Calculated properties

When a C atom (in C8H21HfN2O; bonded to 3 H and C; one of 4 alike) of the adsorbed product of the step O-Hf(NEt2)3* + H2O → O-Hf(NEt2)2(OH)* + HNEt2 (earlier: Hf(NEt2)4 binds at O-H and loses NEt2 as HNEt2) on silanol-terminated SiO$_2$ (α-cristobalite, (101) face) with 4.9 single ≡Si–OH sites per nm² (coverage 0.61 × 10¹⁴ cm⁻²) is calculated with PBEsol ΔSCF on r²SCAN+rVV10 geometries (remark: not checked against measurements; the product may have lower forms), the core-level C 1s binding-energy shift (relative to C bonded to 3 H and C in gaseous Hf(NEt2)4) is -0.02 eV. We ran r²SCAN on HSE06 geometries on the B-Ca pair (B$_{Ga}$–Ca$_{Ga}$) in wurtzite gallium nitride (charge 0, spin 1/2, about Cs symmetry, nucleus: Ga with 4 N at 1.93 to 1.96 Å, 1.96 Å from the atom with the most spin) and found that its nuclear quadrupole coupling constant (NQCC) of gallium-69 is 11.3 MHz and its Voronoi spin population of the atom is -0.005 electrons. We ran a mean-field microkinetic model on r²SCAN+rVV10//rev-vdW-DF2 (worse than guessing on published processes) on thermal ALD of Rh on Rh(100) from Rh(C2H4)2(acac), then O3 (doses: 10 Pa for 2 s then 100 Pa for 10 s, with 5 s purges, acac: acetylacetonate) (remark: this model missed its lab check; the model has no sink for the precursor's carbon, so any that stays limits growth; no sign that the precursor is stable; saturation is unsure, as dense layers rebuild the surface) and found that its top of the ALD temperature window over a 50 to 400 °C sweep is 400 °C. We ran r2SCAN meta-GGA on Ti segregated to the coincidence interface between Ir(111) and TiN(001) (area per solute 1.02 nm², supercell with 16:11 surface cells, rotation angle 4.3°, in-plane strains in TiN of 3.6% and 0.3%) (remark: this method missed its lab check; an idealized interface, with no sites tried inside the TiN) and found that its Rice-Wang change in cleavage work per impurity atom (negative when embrittling), impurity left on the TiN side of the cleaved interface is 4.98 eV and its change in work of separation per unit area, solute on the TiN fracture surface is 0.78 J m⁻².